Calculated properties

ωB97M-V/SMD//B3LYP-D4 gives the intermediate in the aqueous cleavage of the Ge-F bond of Ge(OH)3-F by HF with H3O⁺ (3 further explicit waters, etchant at 1 mol/L, its parts already together, associative path; at this point: adduct) a Wiberg bond index of the Ge–F bond to the leaving group of 0.51, an IAO charge on the central Ge atom of 1.82 e and an IAO charge on the leaving F of -0.64 e.